DFT results

Calculations on InAlPSb in R3m, rhombohedral with DFT (PBEsol) yield a lowest optical phonon at the zone centre (negative if imaginary) of 49.71 cm⁻¹.

With HSE06 hybrid DFT, we obtain for In2Al2N3P in Cm (+1.5% uniaxial strain along [001], other dimensions held) a computed band gap of 0.48 eV.

With r2SCAN+D3(BJ)-ATM, we obtain for BaBiSbO6 in P312, trigonal a mean electron mass of 0.51 electron masses.

Calculations on RhSn2 in I4/mcm, tetragonal (ε_biax = -1% in the (001) plane) with WC yield a density of states within about 0.2 eV of the Fermi level of 0.411 states/eV per atom.

With HSE06 hybrid DFT, we obtain for Cs4OBrI in I4mm a density of 3.861 g/cm³, a mean distance to the nearest neighbour of 3.144 Å, a lattice constant a of 5.889 Å, a lattice constant c of 18.71 Å and a mean distance from the Cs site to its first shell of neighbours of 2.891 Å.

With HSE06 hybrid DFT, we obtain for Ba2HfFeO6 in Fm-3m a computed band gap of 0.00 eV.

With DFT (PBEsol), we obtain for Ta4NbWC3 in P3m1 a resistivity at 300 K of 16.8 μΩ cm.

With DFT-LDA, we obtain for NbNi2Ag in P4/mmm (remark: doubtful: it includes the strain energy of another functional's geometry) an energy of formation of 0.01 eV per atom.